- metaboric acid (Cmc2₁): hybrid DFT (HSE06) calculated lowest direct bandgap 9.77 eV
- Mn₂O₄H (C2/m): r2SCAN+U calculated lowest direct bandgap 1.56 eV
- sodium antimony hexafluoride (P312): hybrid DFT (HSE06) calculated lowest direct bandgap 7.84 eV, ρ 3.46 g/cm³, energy above the lowest-energy combination of other phases 13 meV atom⁻¹
- cesium orthomolybdate (Fd-3m): hybrid DFT (HSE06) calculated lowest direct bandgap 5.21 eV, ρ 4.43 g/cm³, energy above the lowest-energy combination of other phases 93 meV atom⁻¹ [measured: Cs2MoO4 (orthorhombic, Pnma): density 4.38 g/cm³ (298 K)]
- LaBrO₄C (Amm2): hybrid DFT (HSE06) calculated lowest direct bandgap 3.50 eV
- layered lithium chromite: r2SCANh calculated lowest direct bandgap 4.44 eV, ρ 4.37 g/cm³
- gamma-copper monobromide: r2SCAN+D3 calculated lowest direct bandgap 0.95 eV [measured: band gap 3.08 eV]
- KTl3Br4 (Pm-3m): hybrid DFT (HSE06) calculated lowest direct bandgap 2.67 eV